Computed values

1. gas-phase dissociation SnH3(tBu) → SnH3 + tBu: CCSD(T)//ωB97X-D3(BJ) (remark: not checked against measurements) 0 K bond dissociation energy 2.60 eV
2. amorphous indium-zinc oxide (2:1 In:Zn), O atom (bonded to 3 In; 3.79 Å from the defect) at interstitial H (charge -1; as a hydroxyl; nearest metals Zn at 2.3 Å, Zn at 2.5 Å, In at 2.7 Å, In at 2.9 Å and In at 2.9 Å): r2SCAN (remark: such values missed their lab check; a learned potential made the glass; it may ionize in a larger cell; metals trap two of the electrons, and in HSE06 such forms are almost never as stable as charge +1; includes a lasting rearrangement of the glass) ¹⁷O C_Q 3.96 MHz, η (EFG) 0.60